Calculated properties

Formula; Symmetry; Case; Theory; Remark; Result
ScNaP₂S₆; #43; temperature: 300 K; r2SCAN meta-GGA; -; "cubic anharmonic force as a percentage of the harmonic force at classical thermal displacements 16; % of heat-carrying phonon scattering from 4ph processes 12; coherence contribution to lattice thermal conductivity in percent 20"
CoMn2TiO6; R3; -; r2SCAN+U; -; "mean on-site force constant Φii of Co 153 N/m; mean on-site force constant Φii of Mn 286 N/m; mean on-site force constant Φii of Ti 326 N/m; mean on-site force constant Φii of O 193 N/m"
sodium iron arsenide; #129; -; r2SCAN meta-GGA; -; "average vibrational frequency of the sodium atoms 163 cm-1; average vibrational frequency of the iron atoms 181 cm-1; average vibrational frequency of the arsenic atoms 157 cm-1"
ZnPSeS2; C2/m; holes; r2SCAN+SOC; -; "Seebeck coefficient at 600 K and a carrier concentration of 1e+18 cm⁻³ 659 uV/K; Seebeck coefficient at 600 K and a carrier concentration of 1e+19 cm⁻³ 460 uV/K; Seebeck coefficient at 600 K and a carrier concentration of 1e+20 cm⁻³ 265 uV/K; Seebeck coefficient at 600 K and a carrier concentration of 1e+21 cm⁻³ 91 uV/K"
magnesium mercury cadmium selenide (MgHgCd₂Se₄); #121; -; r2SCAN meta-GGA; -; "powder d_eff 32.4 pm/V; largest second-harmonic generation d coefficient for all-parallel polarisations 44.2 pm/V; Miller's ratio 0.195 pm/V"
cubic sodium bismuthide; -; positive charge carriers (holes); HSE06+SOC; -; "Seebeck coefficient at 900 K and a carrier concentration of 1e+18 cm⁻³ -83 uV/K; Seebeck coefficient at 900 K and a carrier concentration of 1e+19 cm⁻³ -49 uV/K; Seebeck coefficient at 900 K and a carrier concentration of 1e+20 cm⁻³ 170 uV/K; Seebeck coefficient at 900 K and a carrier concentration of 1e+21 cm⁻³ 114 uV/K"
chromium titanium oxide (CrTiO₃); #1; -; r2SCAN+U and HSE06; signs depend on the cell's orientation; "piezoelectric constant e21 -0.30 C m⁻²; piezoelectric constant e22 -0.35 C m⁻²; piezoelectric constant e23 0.13 C m⁻²; piezoelectric constant e24 0.15 C m⁻²; piezoelectric constant e25 -0.50 C m⁻²; piezoelectric constant e26 -0.02 C m⁻²"
Li₆AsS₅I; #9; -; r2SCAN meta-GGA; -; "largest longitudinal piezoelectric stress constant 0.31 C m⁻²; longitudinal d_max 9.0 pC/N; highest shear-mode piezoelectric charge coefficient 15.6 pC/N; unsigned hydrostatic piezo coefficient dh 1.3 pC/N; piezoelectric voltage constant g33 maximized over crystal orientation 121 mV m/N; highest electromechanical coupling constant K² (thickness mode) 2.6 %"